DFT results

unsupported 8-cation-layer (011) slab cleaved from ferroelectric o-ZrO₂ (Pca21), polar axis: c, surface substitution: O by NH, 3 per face, cell area: 38 Å²
functional: PBEsol on r2SCAN+rVV10 geometries
remark: not checked against measurements; it may have no barrier to the lower form; sensitive to the arrangement of H; only metastable
difference in vacuum energy level, positively poled face minus negatively poled face: -0.93 eV

amorphous Ga-Zn-O with Ga:Zn = 1:5, Zn atom (bonded to 4 O; 2.99 Å from the defect) at interstitial H (charge +1; as a hydroxyl; nearest metals Zn at 2.6 Å, Zn at 2.7 Å, Zn at 2.8 Å, Zn at 3.0 Å and Zn at 3.0 Å)
functional: r²SCAN
remark: not checked against measurements; a learned potential made the glass; includes a lasting rearrangement of the glass; without the cell's charged background, about 0.2 eV higher per unit of positive charge; with the core hole its sign may differ
initial-state zinc 1s core-electron binding energy minus its mean value in the film without defects: -0.17 eV
Zn 1s BE shift (initial state only, same atom, defective minus pristine): -0.06 eV

V_O with added S near the a-Al₂O₃/a-InGaZnO₄ interface, 1.2 Å into the a-Al₂O₃ from interface 1
functional: HSE06
remark: one site in one model; this method missed its lab check
isotropic part of the 33S hyperfine tensor at the atom with the largest spin, charge state +1: 29.1 MHz

PtAl [P2₁3], suspended (100)-oriented film, 0.49 nm in thickness,, 4 layers of atoms, each face ending in aluminum and platinum, cut 0.92 Å above the Al/Pt layer beneath
functional: PBEsol on rescaled r2SCAN geometries
remark: this method missed its lab check on elements' work functions
electron work function: 4.81 eV

monoclinic HfO₂, N substitutional on O, O site with 3 Hf ligands, mean bond length 2.08 Å, net spin moment 0 μB when the charge is +5 and 1 μB when it is +4
functional: HISS
remark: it has rearranged away from the named sites; an unsure charge correction
offset ΔQ of the potential energy curve minima for charge states +5 and +4: 2.83 amu^½ Å
max. atomic displacement, +5/+4: 0.24 Å

wurtzite GaN [P63mc], O on N's site next to interstitial F, charge 0, atom: O with 3 Ga at 1.86 to 1.96 Å and 1 F at 2.22 Å, part of the defect
functional: r2SCAN ΔSCF
remark: such values missed their lab check
O 1s core-level binding energy shift relative to substitutional O on the N site in charge state +1: -1.50 eV
initial-state O 1s binding-energy shift with respect to the O_N defect with charge +1: -1.72 eV
final-state component of the O 1s CLS (vs. O_N with q = +1): 0.22 eV

PH₃ adsorbate on Si(111) with a complete Si–Cl termination layer, molecularly adsorbed at 0.87 per nm²
functional: r2SCAN+rVV10
total Bader charge summed over the adsorbate atoms, net of nuclear charge: 0.01 e
change in vacuum level on adsorption: -0.03 eV

CHC* + O* → C2* + OH* on Pt(111)
functional: optB88-vdW//rev-vdW-DF2
remark: the same calculation in rev-vdW-DF2 missed its lab check
ETS − EIS, with the reactants adsorbed separately as the initial state: 1.48 eV

cubic BP, Ti substitutional on B, off-centre Ti configuration with q = +1, phonon–electron scattering omitted
functional: r2SCAN + T-matrix and Boltzmann transport
remark: this method missed its lab check on dopants that give free carriers
phonon thermal conductivity at room temperature and a defect density of 1 × 10¹⁷ cm⁻³: 468 W/m·K
κL at room temperature with 1 × 10¹⁸ defects/cm³: 437 W/m·K
phonon thermal conductivity at room temperature and a defect density of 1 × 10¹⁹ cm⁻³: 316 W/m·K
lattice heat conductivity for 1 × 10²⁰ defects per cubic centimetre at room temperature: 148 W/m·K
phonon thermal conductivity at room temperature and a defect density of 1 × 10²¹ cm⁻³: 51.9 W/m·K

adsorbed C₂H₄ on Cu(111)
functional: rev-vdW-DF2
remark: this method missed its lab check on binding energies
free energy of adsorption with harmonic vibrational contributions at 200 °C and 10 Pa: 0.70 eV
free energy of adsorption with harmonic vibrational contributions at 300 °C and 10 Pa: 0.92 eV
free energy of adsorption with harmonic vibrational contributions at 400 °C and 10 Pa: 1.14 eV

porous OSG low-k dielectric (SiCOH) with Si:CH3 = 3:2 (represented by Si₂₇C₁₈O₄₅H₅₄), reaction Si-CH3 + HCl → Si-Cl + CH4 of one molecule with one Si-CH3 bond, at the top of the barrier for cleaving one typical 1.84 Å bond between the attacked Si center with 3 O and 1 C ligands and a leaving C connected to 3 H and 1 Si at 111, 111 and 112 degrees to that bond
functional: r2SCAN+rVV10
remark: the glass is a bond-switching model
Bader charge on Si at the site of attack: 3.16 e
leaving C Bader charge: -0.45 e
QTAIM charge of the molecule's Cl atom: -0.71 e
net atomic charge of the transferred H from Bader analysis: 0.09 e

L21 ScNi₂In
functional: PBEsol + Boltzmann transport
remark: the same calculation in r2SCAN missed its lab check
EMFP at 295 K (ρλ product / phonon-limited resistivity): 6.52 nm
current-weighted electron mean free path at 295 K: 7.07 nm

bare Ru(0001) surface, reaction [CH3O3S]* + Ru(EtCp)2 → EtCp* + [CH3O3S]Ru(EtCp)* (Ru(EtCp)2 = bis(ethylcyclopentadienyl)ruthenium) at a full inhibitor layer of methanesulfonic acid (bound by MeSO3H → CH3SO3* + ½ H2; 5.7 per nm²), less one molecule per cell,, 1.57 nm² surface unit cell, gas-phase pressure of 10 Pa
functional: transition-state theory on r2SCAN+rVV10
remark: not checked against measurements; from a constrained structure, not a true saddle; the final products' energy is unknown; with estimated vibrations
log10(r_net / s⁻¹) per site at 150 °C, competing reactions neglected: -81.7
log10(r_net / s⁻¹) per site at 250 °C, competing reactions neglected: -66.4
log10(r_net / s⁻¹) per site at 350 °C, competing reactions neglected: -55.9

the gas-phase dissociation PtS⁺ → Pt + S⁺
functional: ωB97M-V//ωB97X-D3(BJ)
remark: not checked against measurements; includes a large, rough spin-orbit shift; a ground state's spin is unsure
D(0 K): 5.05 eV

CaF2 [Fm-3m], W on Ca's site, with the pure elements as reservoirs
functional: HSE06
remark: a hybrid suits this metal reservoir poorly; not checked against measurements
defect formation energy of the 0 charge state for EF at the valence band edge: 10.63 eV

acac_ad + HCOOH_ad → Hacac_ad + HCOO_ad on the (110) surface of Mo, Hacac: acetylacetone (enol), acac: acetylacetonate
functional: harmonic transition-state theory on r2SCAN+rVV10//rev-vdW-DF2
remark: the same calculation in rev-vdW-DF2 missed its lab check on barriers
200 °C forward rate constant per site at unit coverages, log10(k/s⁻¹): 8.2
300 °C forward rate constant per site at unit coverages, log10(k/s⁻¹): 9.0
400 °C forward rate constant per site at unit coverages, log10(k/s⁻¹): 9.5
log10 of the reverse rate constant in s⁻¹ at 300 °C, per site at unit coverages: 9.8